{"compound": "monoclinic Pt2 Se6 Sn1", "space_group": "No. 12", "system": "+1% [010] uniaxial strain, lateral dimensions fixed", "method": "DFT (LDA)", "remark": "doubtful: a control may not isolate what it is meant to, or may not be quite as described", "conduction-band effective mass [m_e]": 0.38}
{"compound": "orthorhombic Mg1 Pb3 Se3 Te1", "space_group": "No. 25", "method": "N12", "remark": "doubtful: the gap is so narrow that the bands may be inverted", "conduction-band effective mass [m_e]": 0.12}